When Ti5In (space group Amm2) is calculated with DFT (PBEsol), the E_form is -0.05 eV per atom.

When NiAlS2 (space group I-42d) is calculated with PET-OMat-S (machine-learned potential), the E_form is -0.69 eV per atom.

We ran DFT-LDA on ordered SrZnIn₂.₅Ga₀.₅ (space group Amm2) (remark: doubtful: it includes the strain energy of another functional's geometry) and found that its E_form is -0.37 eV per atom.

When epsilon-Au₃In is calculated with OFR2 (remark: doubtful: it includes the strain energy of another functional's geometry), the E_form is -0.14 eV per atom.